Task: estimate the r2SCAN+rVV10 result for a neutral Sn atom on Ge's site in Ge(110)-Cl surface (1.36 nm² surface cell) (remark: this method missed its lab check; includes the strain of a crowded layer).
Answer: ΔE_seg(L6→L1, the top layer), negative for favourable segregation -0.13 eV, E_seg (layer 6 → layer 2), negative if favorable -0.06 eV, segregation energy, 6th atomic layer → 3rd atomic layer (negative = favourable) -0.05 eV and segregation energy from layer 6 to layer 4, negative if favorable -0.03 eV

Task: estimate the HSE06-D3(BJ)//r2SCAN+rVV10 result for a neutral N atom on Sb's site in clean AlSb(110) (1.61 nm² cell) (remark: r2SCAN+rVV10 missed its lab check).
Answer: ΔE_seg(L6→L1, the top layer), negative for favourable segregation -1.07 eV, E_seg (layer 6 → layer 2), negative if favorable -0.69 eV, segregation energy, 6th atomic layer → 3rd atomic layer (negative = favourable) 0.00 eV and segregation energy from layer 6 to layer 4, negative if favorable -0.10 eV